{"compound": "CuGeP2", "space_group": "I-42d, No. 122", "method": "PET-OMAD-S (machine-learned potential)", "average volume per atom [Å³/atom]": 18.3}
{"compound": "GaAlSe5", "space_group": "I-4, No. 82", "method": "DFT-PBEsol", "average volume per atom [Å³/atom]": 23.8}
{"compound": "Pd3Au", "space_group": "I4/mmm", "system": "-2.25% biaxial strain in the (100) plane", "method": "DFT-HSE06", "average volume per atom [Å³/atom]": 15.6}
{"compound": "Cu2CoLa", "space_group": "R3m, No. 160", "method": "DFT-r2SCAN", "average volume per atom [Å³/atom]": 18.0}